Simulation summary

With r2SCAN meta-GGA, we obtain for the Ge–H complex (Ge_Si–Hᵢ) in α-quartz silicon(IV) oxide in P3₂21 (charge state -1, C1 symmetry) (remark: the structure may be metastable in r2SCAN) a bond length r(H–O) in the defect centre of 0.984 Å, a H···O distance from the defect H atom to the nearest acceptor it points toward of 1.634 Å and a net spin magnetic moment of 0 Bohr magnetons.
With HSE06 at r2SCAN's lattice, we obtain for the H–O complex (Hᵢ–Oᵢ) in corundum (aluminium oxide) (charge state +1, C1 symmetry) a shortest H–O bond length at the defect (80-site supercell, single k-point) of 1.043 Å, a r(H···O) (defect H to nearest acceptor it faces, 80-site cell, 1×1×1 k-mesh) of 1.351 Å and an oxygen–hydrogen bond length (2nd smallest at the defect) from a single-k-point calculation on a 80-site supercell of 1.351 Å.